Computed values

Within PBE0+SOC, In2Al5As4P3 (space group R3m) (+1% biaxial strain in the (0001) plane, other dimensions held) is found to have a calculated E$_g$ of 2.2 eV.

Within HISS, HfPd$_2$ (space group P6/mmm, no. 191) is found to have a calculated E$_g$ of 0.0 eV.

N$_3$WY (space group Pm, no. 6) was studied in DD-PBE0, where its calculated E$_g$ equals 1.5 eV.

Mg$_2$OS (space group Pmmn, no. 59) (+1.6% isotropic strain within the (001) plane) was studied in r²SCAN, where its calculated E$_g$ equals 4.0 eV.